DFT results

Hf1 Li2 Mo1 O6 in R3, no. 146, +1.6% (0001) biaxial strain, out-of-plane dimension fixed by PBEsol => average nearest-neighbor distance ⟨d_NN⟩ 1.946 Å, smallest first-neighbour distance of oxygen 1.830 Å, maximum first-shell O–neighbour separation r_max 2.112 Å
In3 Sb1 Se1 Te5 in Cm, no. 8, constrained to the Bi3SbSeTe5 lattice by PBEsol => average nearest-neighbor distance ⟨d_NN⟩ 2.861 Å, average distance from the In site to its 6 nearest neighbors 3.047 Å
4H-carborundum in P63mc, no. 186, under +2.4% shear between [11-20] and [1-100] by PBEsol => average nearest-neighbor distance ⟨d_NN⟩ 1.878 Å, smallest first-neighbour distance of carbon 1.877 Å, maximum first-shell C–neighbour separation r_max 1.896 Å
rock-salt titanium(IV) carbide, +3% (111) biaxial strain, out-of-plane dimension fixed by PBEsol => average nearest-neighbor distance ⟨d_NN⟩ 2.190 Å, smallest first-neighbour distance of titanium 2.190 Å, maximum first-shell Ti–neighbour separation r_max 2.190 Å
tetragonal barium titanium oxide, +1% axial strain along [100] at fixed cross-section by r2SCAN => average nearest-neighbor distance ⟨d_NN⟩ 2.099 Å, smallest first-neighbour distance of titanium 1.841 Å, maximum first-shell Ti–neighbour separation r_max 2.015 Å
Mn1 Se2 Zn1 in R3m, no. 160, constrained to the CdMnSe2 lattice by PBE => average nearest-neighbor distance ⟨d_NN⟩ 2.593 Å, average distance from the Zn site to its 4 nearest neighbors 2.602 Å
Ti3TaSi8 in Cm, +3.6% uniaxial strain along [010], other dimensions held by PBEsol => average nearest-neighbor distance ⟨d_NN⟩ 2.530 Å, smallest first-neighbour distance of tantalum 2.633 Å, maximum first-shell Ta–neighbour separation r_max 2.855 Å
β-trisilicon tetranitride in P63/m, no. 176, under +0.75% shear between [11-20] and [1-100] by PBE => average nearest-neighbor distance ⟨d_NN⟩ 1.744 Å, smallest first-neighbour distance of silicon 1.741 Å, maximum first-shell Si–neighbour separation r_max 1.749 Å
Cd1 Mg1 Te2 in I-42d, no. 122, +3% axial strain along [001] at fixed cross-section by PBEsol => average nearest-neighbor distance ⟨d_NN⟩ 2.822 Å, smallest first-neighbour distance of tellurium 2.816 Å, maximum first-shell Te–neighbour separation r_max 2.838 Å
indium monoantimonide-I, +3% (001) biaxial strain, out-of-plane dimension fixed by PBEsol => average nearest-neighbor distance ⟨d_NN⟩ 2.881 Å, smallest first-neighbour distance of indium 2.881 Å, maximum first-shell In–neighbour separation r_max 2.881 Å
Fe1 Rb1 Te2 in C2/c, no. 15, +1.5% (100) biaxial strain, out-of-plane dimension fixed by PBE => average nearest-neighbor distance ⟨d_NN⟩ 2.864 Å, smallest first-neighbour distance of rubidium 3.798 Å, maximum first-shell Rb–neighbour separation r_max 3.985 Å
Co1 Mn1 Se1 Te1 in P3m1, no. 156, +1.5% axial strain along [0001] at fixed cross-section by PBEsol => average nearest-neighbor distance ⟨d_NN⟩ 2.523 Å, smallest first-neighbour distance of cobalt 2.468 Å, maximum first-shell Co–neighbour separation r_max 2.634 Å
wolframite nickel tungsten oxide, +3% axial strain along [100] at fixed cross-section by r2SCAN (remark: not the ground state) => average nearest-neighbor distance ⟨d_NN⟩ 1.883 Å, smallest first-neighbour distance of oxygen 1.807 Å, maximum first-shell O–neighbour separation r_max 2.134 Å
MgZnTe2 in P3m1, on the lattice of MgMnTe2 by PBEsol => average nearest-neighbor distance ⟨d_NN⟩ 2.712 Å, average distance from the Zn site to its 4 nearest neighbors 2.708 Å
CdZnTe2 in R3m, -2.25% biaxial strain in the (0001) plane, other dimensions held by LDA => average nearest-neighbor distance ⟨d_NN⟩ 2.608 Å, smallest first-neighbour distance of cadmium 2.706 Å, maximum first-shell Cd–neighbour separation r_max 2.726 Å
Ag2 La1 Nd1 O4 in I-4m2, no. 119, constrained to the Na2LaNdO4 lattice by PBEsol => average nearest-neighbor distance ⟨d_NN⟩ 2.357 Å, average distance from the Ag site to its 4 nearest neighbors 2.401 Å
rhombohedral germanium(II) telluride, -2.4% (0001) biaxial strain, out-of-plane dimension fixed by PBEsol => average nearest-neighbor distance ⟨d_NN⟩ 2.801 Å, smallest first-neighbour distance of germanium 2.801 Å, maximum first-shell Ge–neighbour separation r_max 3.055 Å
GaAl in C2/m, +3% biaxial strain in the (001) plane, other dimensions held by r2SCAN => average nearest-neighbor distance ⟨d_NN⟩ 2.824 Å, smallest first-neighbour distance of aluminum 2.824 Å, maximum first-shell Al–neighbour separation r_max 3.082 Å
LiCl in I4/mmm by r2SCAN+D3(BJ) (remark: doubtful) => average nearest-neighbor distance ⟨d_NN⟩ 2.437 Å, average distance from the Li site to its 2 nearest neighbors 2.449 Å
Mo1 Nb1 O8 V2 in Pmmm, no. 47, +1.6% (001) biaxial strain, out-of-plane dimension fixed by PBE => average nearest-neighbor distance ⟨d_NN⟩ 1.997 Å, smallest first-neighbour distance of niobium 1.987 Å, maximum first-shell Nb–neighbour separation r_max 2.008 Å
Ag3 Sb1 in Pmm2, no. 25, +2% axial strain along [001] at fixed cross-section by r2SCAN => average nearest-neighbor distance ⟨d_NN⟩ 2.931 Å, smallest first-neighbour distance of silver 2.903 Å, maximum first-shell Ag–neighbour separation r_max 3.284 Å
FePtPdNi in Pmm2, +3.6% biaxial strain in the (001) plane, other dimensions held by PBE => average nearest-neighbor distance ⟨d_NN⟩ 2.690 Å, smallest first-neighbour distance of nickel 2.622 Å, maximum first-shell Ni–neighbour separation r_max 2.772 Å
Li6PAs in P-6m2, +4.5% biaxial strain in the (10-10) plane, other dimensions held by PBE => average nearest-neighbor distance ⟨d_NN⟩ 2.573 Å, smallest first-neighbour distance of arsenic 2.512 Å, maximum first-shell As–neighbour separation r_max 2.935 Å
B2 LuIr in Pm-3m, +1% biaxial strain in the (001) plane, other dimensions held by r2SCAN => average nearest-neighbor distance ⟨d_NN⟩ 2.914 Å, smallest first-neighbour distance of iridium 2.914 Å, maximum first-shell Ir–neighbour separation r_max 2.914 Å
Mn2SSe in C222, +2.25% shear strain between [001] and [100] by PBE => average nearest-neighbor distance ⟨d_NN⟩ 2.411 Å, smallest first-neighbour distance of manganese 2.379 Å, maximum first-shell Mn–neighbour separation r_max 2.510 Å
Ni1 Pt3 in Pm-3m, no. 221, constrained to the Fe3Ni lattice by PBE => average nearest-neighbor distance ⟨d_NN⟩ 2.542 Å, average distance from the Pt site to its 12 nearest neighbors 2.542 Å
Cd3 S2 Te1 in C2/m, no. 12, under +0.75% shear between [010] and [100] by PBEsol => average nearest-neighbor distance ⟨d_NN⟩ 2.691 Å, smallest first-neighbour distance of sulfur 2.631 Å, maximum first-shell S–neighbour separation r_max 2.920 Å
LaZrNO2 in I212121, on the lattice of LaTiNO2 by r2SCAN => average nearest-neighbor distance ⟨d_NN⟩ 2.086 Å, average distance from the Zr site to its 6 nearest neighbors 2.046 Å
Al1 Ga2 N5 Sc2 in C2/m, no. 12, constrained to the Sc2In2AlN5 lattice by r2SCAN => average nearest-neighbor distance ⟨d_NN⟩ 2.116 Å, average distance from the Ga site to its 6 nearest neighbors 2.251 Å
Hf1 O6 Pb1 Sr1 Ti1 in Pmm2, no. 25, -3.6% axial strain along [100] at fixed cross-section by PBEsol => average nearest-neighbor distance ⟨d_NN⟩ 2.040 Å, smallest first-neighbour distance of strontium 2.601 Å, maximum first-shell Sr–neighbour separation r_max 3.078 Å
S1 Sn1 Te1 in F-43m, no. 216, constrained to the MoSTe lattice by PBEsol => average nearest-neighbor distance ⟨d_NN⟩ 2.623 Å, average distance from the Sn site to its 3 nearest neighbors 2.537 Å
Ag1 Ni1 Ru2 in R-3m, no. 166, constrained to the Ru2NiCu lattice by PBEsol => average nearest-neighbor distance ⟨d_NN⟩ 2.488 Å, average distance from the Ag site to its 12 nearest neighbors 2.662 Å